Task: estimate the r2SCAN result for B1 HfC.
Answer: a-axis length 4.634 angstrom
Experimentally, it has a = 4.65 Å (fcc).

Task: estimate the HSE06 result for a Mn-on-Mo substitution (Mn<sub>Mo</sub>) (site 1 of 2) in δ3-MoN (1-in-16 replacement).
Answer: DOS near E<sub>F</sub> (about ±0.4 eV) 0.277 states/eV per atom

Task: estimate the r2SCAN result for IrRhZnSi [F-43m].
Answer: E<sub>f</sub> -0.6 eV atom⁻¹

Task: estimate the HISS+SOC result for In<sub>2</sub>IrO<sub>6</sub> (100) [Pnnm, #58] (slab thickness = 10.0 Å).
Answer: DOS near E<sub>F</sub> (about ±0.2 eV) 0.299 states/eV per atom

Q: What does r2SCAN give for a Cu-on-Ru substitution (Cu<sub>Ru</sub>) (site 2 of 2) in six-layer hexagonal RuBaO<sub>3</sub> (1-in-6 replacement) (remark: doubtful: the cells may be in different spin or electronic states, so their differences needn't come from the stated change)?
A: The relative change in volume per atom is 1.787 %.

Task: estimate the PBEsol result for a P-on-Sn substitution (P<sub>Sn</sub>) (6-fold site) in a sheet of Sn<sub>2</sub>O<sub>3</sub> (1-in-12 replacement).
Answer: electron work function 3.5 eV

Q: What does r2SCAN-L give for a Bi-on-As substitution (Bi<sub>As</sub>) (next to 3 Ga and 1 In) in ordered In<sub>0.5</sub>Ga<sub>0.5</sub>As [Pmm2, #25] (1-in-12 replacement)?
A: The computed E<sub>gap</sub> (HOMO-LUMO) is 0.000 eV.

Task: estimate the rVV10 result for a neutral Rb self-interstitial (Rb<sub>i</sub>) in TaRbSBr<sub>4</sub> [C2, #5] (cell size N<sub>atoms</sub> = 28).
Answer: computed widest DOS gap near the Fermi level E<sub>F</sub> 1.722 eV and computed E<sub>gap</sub> (HOMO-LUMO) 0.000 eV

Task: estimate the HSE06 result for a neutral Ga vacancy (8-fold site) in Mg4LaGa3 [P4/mmm] (32-atom cell, from the pure elements) (remark: doubtful: it includes the strain energy of another functional's geometry).
Answer: defect formation enthalpy ΔH<sub>f</sub> 1.2 eV

Task: estimate the HSE06 result for CdSrBaAs<sub>2</sub> (100) [Cmc2<sub>1</sub>, #36] (slab thickness = 9.0 Å).
Answer: specific surface energy 0.8 J/m²

Q: What does PBEsol give for Au<sub>3</sub>Ni (110) [P4/mmm, #123] (slab thickness = 4.1 Å)?
A: The specific surface energy is 1.5 J/m².

Q: What does r2SCAN+D3(BJ)-ATM give for Se substituting for Cl in Rb4AuI2Cl [P2/m] (1 in 4)?
A: The substitution energy is 3.3 eV.

Task: estimate the r2SCAN result for a neutral O interstitial defect (O<sub>i</sub>) in Pt<sub>3</sub>RhCa<sub>2</sub> [R-3m, #166] (24-atom cell, chemical potentials of the pure elements).
Answer: defect formation enthalpy ΔH<sub>f</sub> -0.7 eV

Task: estimate the HSE06 result for NaAlSe2 [C2/c].
Answer: computed E<sub>g</sub>^dir 3.605 eV

Q: What does PBEsol give for GaInLiNaS<sub>4</sub> [C2, #5]?
A: The mean atomic volume is 23 A^3/atom.

Q: What does r2SCAN give for ordered RuGe<sub>0.5</sub>Si<sub>0.5</sub> (001) [P2<sub>1</sub>, #4] (slab thickness = 14.3 Å)?
A: The specific surface energy is 2.3 J/m².